Calculated properties

PBEsol gives CdPbN2 (I-42d) an E_f of 0.6 eV atom⁻¹.
BEEF-vdW gives BeMg3S4 (P-43m) an E_f of -1.4 eV atom⁻¹.
r2SCAN predicts that NiB4 (R-3m) has an E_f of 0.0 eV atom⁻¹.
PBEsol predicts that Bi2Te5 (Fdd2) has an E_f of 0.0 eV atom⁻¹.